Calculated properties

Compound  Symmetry  lab value  Theory  Result
rubidium thallium oxide Rb4TlO3  Cc  -  r2SCAN+rVV10  field gradient Vzz (Tl) 28.5 ×10²¹ V/m²; field gradient's asymmetry (Tl) 0.39
Mg-Pd-Ag compound MgPd4Ag3  I4/mmm  -  DFT (r2SCAN)  nearest neighbours (Mg–Pd) 2.76 Å; nearest neighbours (Pd–Ag) 2.76 Å
YPd3Zn2  P6/mmm  -  DFT (r2SCAN)  mean Bader charge (Y) 1.82 e; mean Bader charge (Pd) -0.72 e; mean Bader charge (Zn) 0.17 e
Ba-Rh-Pt-In compound Ba8RhPt2In  P2/m  -  DFT (r2SCAN)  colour CIELAB (L*) 76; colour CIELAB (a*) -1; colour CIELAB (b*) 18; colour CIELAB (C*) 18
magnesium vanadium oxide MgV2O4  P1  -  r2SCAN+U  mean Bader basin volume (Mg) 5.0 Å³; mean Bader basin volume (V) 8.1 Å³; mean Bader basin volume (O) 13.4 Å³
sodium yttrium platinum oxide Na3Y3PtO8  R-3m  -  DFT (r2SCAN)  energy above hull 71 meV/atom; cohesive energy 5.50 eV/atom; density 5.22 g/cm³; formation energy with spin-orbit coupling -2.575 eV/atom
Sc-Pd compound Sc5Pd2  Cccm  -  DFT (r2SCAN)  absorption of a small sphere in water (400 to 700 nm) 21 μm²/μm³; absorption of a small sphere in water (700 to 1350 nm) 4.8 μm²/μm³
vacancy-ordered double perovskite Cl6Cs2Sn  -  band gap = 3.9 eV (vacancy-ordered double perovskite)  hybrid DFT (HSE06)  calculated band gap 3.94 eV